Simulation summary

Formula, Space group, System, Theory, Remark, "Solution energy (Al-rich, Hf from bulk Hf) [eV]", "Solution energy (Sc-rich, Hf from bulk Hf) [eV]"
scandium trialuminide, Pm-3m, "hafnium-on-scandium substitution, rich limits set by the pure elements or spontaneous vacancies, ignoring other compounds", optB86b-vdW on r2SCAN geometries, not checked against measurements, -1.61, 0.31